Computed values

Calculations on monoclinic AgCa2I5 [C2/m, monoclinic] with r²SCAN yield a formation energy from the elements of -1.46 eV per atom.
With strained cells' stresses (r2SCAN), we obtain for hexagonal beryllium telluride [P63mc, hexagonal] a longitudinal modulus used as AMSET input of 116 GPa.
With r²SCAN, we obtain for rhombohedral B6Ba6O18SrZr [R-3, rhombohedral] a formation energy from the elements of -3.10 eV per atom.
Calculations on hexagonal CdMo3O8Zn [P63mc, hexagonal] with r2SCAN+U yield a volume per atom of 11.7 Å3/atom.
With r²SCAN, we obtain for monoclinic Cs5KO7Ti2 [P21, monoclinic] a ρ_calc of 4.33 g cm⁻³, a decomposition energy ΔEd (compound minus competing phases) of 2 meV/atom and an E_coh of 4.63 eV per atom.
Calculations on orthorhombic BPPt [Cmc21, orthorhombic] (spin-paired calculation) with HSE yield a formation energy from the elements of 0.00 eV per atom.
Calculations on Ta2WTc [Fm-3m] with r²SCAN yield a bulk modulus B of 266 GPa.
Calculations on orthorhombic F5KNaNbO [Pna21, orthorhombic] with r²SCAN yield a formation energy from the elements of -3.24 eV per atom.